Calculated properties

* Nb2RhSe6 (C2/m): r2SCAN+rVV10 dNN(Rh–Se) 2.43 Å, dNN(Nb–Se) 2.59 Å
* Y2ScAlN (P4/mmm): r2SCAN dNN(Sc–N) 2.22 Å, dNN(Y–N) 2.38 Å, dNN(Y–Al) 3.26 Å
* RaCoF6 (P-1): r2SCAN+U dNN(Co–F) 1.79 Å, dNN(Ra–F) 2.85 Å
* KMgAsTe3 (P21/m): r2SCAN+rVV10 dNN(As–Te) 2.63 Å, dNN(Mg–Te) 2.78 Å, dNN(K–Te) 3.56 Å
* SrRh3Ge2 (P6/mmm): r2SCAN dNN(Rh–Ge) 2.48 Å, dNN(Sr–Ge) 3.31 Å
* Y3SnN (Cmcm): r2SCAN dNN(Y–N) 2.44 Å, dNN(Y–Sn) 3.19 Å
* Sc2RhPdAl4 (Amm2): r2SCAN dNN(Rh–Al) 2.51 Å, dNN(Pd–Al) 2.52 Å, dNN(Sc–Rh) 2.67 Å, dNN(Sc–Pd) 2.71 Å
* Sc10As3Se3 (P-62m): r2SCAN dNN(Sc–Se) 2.68 Å, dNN(Sc–As) 2.69 Å, dNN(Sc–Sc) 2.77 Å
* TmHg3 (P63/mmc): r2SCAN dNN(Tm–Hg) 3.09 Å
* Ti5Ru6In (Immm): r2SCAN dNN(Ti–Ru) 2.63 Å, dNN(Ru–In) 2.73 Å
* Sb5O6(PO4) (P212121): r2SCAN dNN(P–O) 1.53 Å, dNN(Sb–O) 1.94 Å
* KNaNbOF5 (P4/nmm): r2SCAN dNN(Nb–O) 1.72 Å, dNN(Nb–F) 1.96 Å, dNN(Na–O) 2.28 Å, dNN(K–F) 2.84 Å